Simulation summary

gas-phase reaction MoCl5(C2H4) → MoCl5 + C2H4
functional: PBE0-D3(BJ)
Mo-C distance to the leaving ligand in the reactant: 2.765 Å
total Wiberg-Mayer bond order to the leaving ligand: 0.29
Bader charge on the leaving ligand in the reactant: 0.12 e
electronic dissociation energy to unrelaxed fragments: 71 kJ/mol

gas-phase reaction Mo(CO)5(CNMe) → Mo(CO)4(CNMe) + CO, CNMe: methyl isocyanide
functional: PBE0-D3(BJ)
Mo-C distance to the leaving ligand in the reactant: 2.044 Å
total Wiberg-Mayer bond order to the leaving ligand: 0.81
relaxed force constant of the bond that breaks: 209 N/m
Bader charge on the leaving ligand in the reactant: -0.25 e
electronic dissociation energy to unrelaxed fragments: 193 kJ/mol

gas-phase reaction MoEt5 → MoEt4 + Et
functional: PBE0-D3(BJ)
Mo-C distance to the leaving ligand in the reactant: 2.154 Å
total Wiberg-Mayer bond order to the leaving ligand: 0.86
relaxed force constant of the bond that breaks: 181 N/m
Bader charge on the leaving ligand in the reactant: -0.28 e
electronic dissociation energy to unrelaxed fragments: 228 kJ/mol

gas-phase reaction MoEtCl5 → MoCl5 + Et
functional: PBE0-D3(BJ)
Mo-C distance to the leaving ligand in the reactant: 2.195 Å
total Wiberg-Mayer bond order to the leaving ligand: 0.79
relaxed force constant of the bond that breaks: 122 N/m
Bader charge on the leaving ligand in the reactant: 0.02 e
electronic dissociation energy to unrelaxed fragments: 149 kJ/mol

gas-phase reaction MoEt6 → MoEt5 + Et
functional: PBE0-D3(BJ)
Mo-C distance to the leaving ligand in the reactant: 2.197 Å
total Wiberg-Mayer bond order to the leaving ligand: 0.82
relaxed force constant of the bond that breaks: 148 N/m
Bader charge on the leaving ligand in the reactant: -0.26 e
electronic dissociation energy to unrelaxed fragments: 192 kJ/mol